When hexagonal intermetallic Mn6ZnSn in P-6m2, no. 187 is calculated with PBEsol+DMFT (remark: not the ground state), the largest lasting moment of a d shell in the paramagnet is 1.840 μB and the largest instantaneous moment of a d shell is 2.599 μB.

When monoclinic molybdenum manganese selenide MoMnSe4 in C2/m, no. 12 (same cell size and shape as CrMnSe4) is calculated with PBEsol+DMFT, the largest lasting moment of a d shell in the paramagnet is 3.104 μB and the largest instantaneous moment of a d shell is 3.361 μB.

When rhombohedral intermetallic MoW6Al in R-3m, no. 166 is calculated with PBEsol+DMFT, the largest lasting moment of a d shell in the paramagnet is 0.017 μB, the largest instantaneous moment of a d shell is 1.705 μB and the mass enhancement of the quasiparticles is 1.005.

When tetragonal intermetallic CoPtCuAl6 in P4mm, no. 99 is calculated with PBEsol+DMFT, the largest lasting moment of a d shell in the paramagnet is 0.173 μB, the largest instantaneous moment of a d shell is 1.320 μB and the mass enhancement of the quasiparticles is 1.111.

We ran PBEsol+DMFT on hexagonal Ti4HfSiN2 in P-6m2, no. 187 and found that its largest lasting moment of a d shell in the paramagnet is 0.129 μB, its largest instantaneous moment of a d shell is 1.562 μB and its mass enhancement of the quasiparticles is 1.137.

When monoclinic vanadium aluminum oxide V2AlO6 in C2/m, no. 12 is calculated with PBEsol+DMFT, the largest lasting moment of a d shell in the paramagnet is 0.426 μB, the largest instantaneous moment of a d shell is 1.514 μB and the mass enhancement of the quasiparticles is 1.627.

We ran PBEsol+DMFT on monoclinic rubidium calcium manganese telluride Rb2CaMn2Te4 in C2/m, no. 12 (same cell size and shape as Cs2CaMn2Te4) and found that its largest lasting moment of a d shell in the paramagnet is 4.800 μB and its largest instantaneous moment of a d shell is 4.822 μB.

When tetragonal beryllium manganese oxide BeMnO2 in I-42d, no. 122 is calculated with PBEsol+DMFT (remark: not the ground state), the largest lasting moment of a d shell in the paramagnet is 4.813 μB and the largest instantaneous moment of a d shell is 4.832 μB.

We ran PBEsol+DMFT on cubic lutetium nickel selenide LuNi6Se8 in Fm-3m, no. 225 (same cell size and shape as LuCu6Se8) and found that its largest lasting moment of a d shell in the paramagnet is 0.862 μB, its largest instantaneous moment of a d shell is 1.117 μB and its mass enhancement of the quasiparticles is 4.407.

When CuFeBi in P4/nmm (+0.8% uniaxial strain along [001]) is calculated with PBEsol+DMFT, the largest lasting moment of a d shell in the paramagnet is 2.018 μB and the largest instantaneous moment of a d shell is 2.425 μB.

When tetragonal manganese copper sulfide MnCu4S5 in I-4, no. 82 (+2% (001) biaxial strain) is calculated with PBEsol+DMFT, the largest lasting moment of a d shell in the paramagnet is 1.502 μB, the largest instantaneous moment of a d shell is 2.445 μB and the mass enhancement of the quasiparticles is 2.669.

When hematophanite (Pb4Fe3O8Cl) is calculated with PBEsol+DMFT, the largest lasting moment of a d shell in the paramagnet is 4.681 μB and the largest instantaneous moment of a d shell is 4.711 μB.